Formula & Space group & System & Method & Result \\
\hline
tetragonal SrRuP & #129 & -2.4% biaxial strain in the (001) plane & DFT-r2SCAN & average volume per atom 24 Å^3/atom \\
monoclinic Pb3Sn3Se2Te4 & #12 & +3% biaxial strain in the (010) plane & DFT-r2SCAN & lattice parameter a 20.20 angstrom; b lattice parameter 4.404 angstrom; lattice parameter c 9.280 angstrom; mass per unit volume 6.822 g cm⁻³; average nearest-neighbour interatomic distance 3.057 angstrom; shortest Se–neighbor distance in the first coordination shell 2.876 angstrom \\